We ran r2SCAN ΔSCF on a substitutional As impurity at the Te site complexed with a substitutional As impurity at the Te site in sphalerite-type CdTe (charge +2, atom: Cd with 1 As at 2.63 Å and 3 Te at 2.73 to 3.23 Å, 2.6 Å from the defect) (remark: such values missed their lab check, which had only other elements) and found that its Cd 3d core-level binding energy shift from the defect-free crystal is 0.64 eV, its initial-state contribution to the Cd 3d core-level shift relative to the perfect crystal is 0.68 eV and its ΔE$_{B}$(Cd 3d) due to final-state effects (vs. the pristine host) is -0.04 eV.